DFT results

| Compound | System | Method | Remark | Result |
|---|---|---|---|---|
| a-InGaZnO4 at a low density of 4.75 g/cm³ | In atom (with a share of the trapped electrons; neighbours O at 2.16, 2.34 and 2.46 Å; nearest metal Zn at 2.99 Å; 2.49 Å from the defect) at interstitial H (charge -1; as a hydroxyl; nearest metals Ga at 2.4 Å, In at 2.5 Å, In at 2.6 Å, In at 2.8 Å and Ga at 3.0 Å) | LAK ΔSCF on r2SCAN geometries | not checked against measurements; a learned potential made the glass; it may ionize in a larger cell; metals trap two of the electrons, and in HSE06 such forms are almost never as stable as charge +1; without the cell's charged background, about 0.2 eV higher per unit of positive charge | indium 3d core-level binding energy minus its mean value in the film without defects -0.86 eV |
| non-crystalline In–Ga–Zn oxide with [In]:[Ga]:[Zn] = 2:1:1 | In atom (neighbours O at 2.05, 2.07, 2.07 and 2.10 Å; nearest metal Ga at 2.98 Å; 2.12 Å from the defect) at an O vacancy (charge +2; the missing O was bonded to 4 In; nearest metals In at 2.1 Å, In at 2.2 Å, In at 2.6 Å, In at 2.9 Å and In at 3.5 Å) | LAK ΔSCF on r2SCAN geometries | not checked against measurements; a learned potential made the glass; without the cell's charged background, about 0.2 eV higher per unit of positive charge | indium 3d core-level binding energy minus its mean value in the film without defects 0.26 eV |
| Al2O3 on InP(001) (In-term.) | In atom (bonded to 4 P at 2.55 to 2.56 Å; 9.4 Å into the InP from the interface) in a stack | PBEsol ΔSCF on HSE06 geometries | atoms' shifts narrowly missed their lab check; one small model of the interface | E_B − ⟨E_B⟩ for In 3d (average taken inside the InP) 0.00 eV; initial-state component of the indium 3d chemical shift from the mean peak position inside the InP 0.00 eV; screening contribution to the In 3d binding energy shift relative to the average in the InP interior 0.00 eV |
| non-crystalline In–Ga–Zn oxide with [In]:[Ga]:[Zn] = 3:1:2 | In atom (with a share of the trapped electrons; neighbours O at 2.13, 2.13, 2.22, 2.52 and 2.63 Å; nearest metal In at 3.15 Å; 1.77 Å from the defect) at an O vacancy (charge 0; the missing O was bonded to 3 In; nearest metals In at 1.8 Å, In at 1.8 Å, In at 2.1 Å, Ga at 3.6 Å and Zn at 3.7 Å) | LAK ΔSCF on r2SCAN geometries | not checked against measurements; a learned potential made the glass | indium 3d core-level binding energy minus its mean value in the film without defects -0.39 eV |